r2SCAN on HSE06 geometries gives Al on Si's site next to As on Si's site in alpha-quartz SiO2 (P3221) (charge -1, spin 1/2, about C1 symmetry, nucleus: O with 1 Si at 1.61 Å and 1 As at 1.84 Å, 1.84 Å from the atom with the most spin) (remark: this charge is never the stable one; in a test radical the isotropic part was over 25% off the all-electron value) an isotropic ¹⁷O hyperfine coupling a of -144 MHz and an axial ¹⁷O hyperfine coupling b (A∥ = a + 2b) of -37.4 MHz.